GeSiO4 (space group C2) (+2.4% biaxial strain in the (001) plane, other dimensions held) was studied in rigid-ion Morse (force field), where its E_strained − E_unstrained equals 8.972 meV/atom and its average in-plane stress (tensile positive) equals 3.334 GPa.

Within DFT-PBEsol, ScInO3 (space group Cc) is found to have an electron band mass of 0.39 mₑ.

Within PET-MAD-S 1.6 (machine-learned potential), wurtzite GaSb (initialized in the wurtzite phase) is found to have an average volume per atom of 28.9 Å³/atom.

Within PET-OMAD-S (machine-learned potential), YSc₂GaN₄ (space group R3m) is found to have an average volume per atom of 11.5 Å³/atom.

Within DFT-PBEsol, Mg₂SnSiO₆ (space group Cm) is found to have a heat of formation of -2.40 eV atom⁻¹.

Within DFT-PBE, ScB₁₂ (space group Fm3̄m) (-2.25% biaxial (110) strain at constant perpendicular cell length) is found to have a calculated bandgap of 0.00 eV. Experiment gives unstrained ScB12 (phase not stated) a band gap of 0 eV (a metal, no gap).

Within EAM (force field), ordered W₀.₅Mo₀.₅ (space group Cmmm) (-3.6% biaxial (001) strain at constant perpendicular cell length) is found to have a lowest optical-branch frequency at the BZ center (negative for an imaginary mode) of 152.7 cm^-1.

PbGe₂C₃ (space group P3m1) was studied in DFT-PBEsol (remark: without LO-TO splitting), where its highest-frequency Γ mode without LO–TO splitting equals 748 cm^-1.

GeSi7 (space group P-43m) (+2% uniaxial strain along [111]) was studied in GFN1-xTB (tight binding), where its average volume per atom equals 22.5 Å³/atom.

Mg₂CdZn₅Se₈ (space group R3m) ((0001)-plane biaxial strain: -2%) was studied in CHGNet 0.3.0 (machine-learned potential), where its E_strained − E_unstrained equals 3.849 meV/atom and its average in-plane stress (tensile positive) equals -1.289 GPa.

MgZn₅Te₆ (space group R3) was studied in MACE-MPA-0 (machine-learned potential), where its bulk modulus K equals 44 GPa.

MnZnGe (space group P2₁/m) was studied in DFT-PBE, where its heat of formation equals 0.10 eV atom⁻¹.